- substitutional F at the O site in amorphous InGaZnO₄, nearest neighbors of the original O atom: Ga (1.85 Å), Zn (2.05 Å), In (2.16 Å), In (2.55 Å): DD-PBE0 (remark: a learned potential made the glass; not checked against measurements; one site in one model) O-vacancy filling reaction energy vs. ½F₂ (q_empty = 0, q_filled = +1, EF at CBM, favorable below zero) -4.36 eV, O-vacancy filling reaction energy vs. ½F₂ (q_empty = +2, q_filled = +1, EF at CBM, favorable below zero) -5.14 eV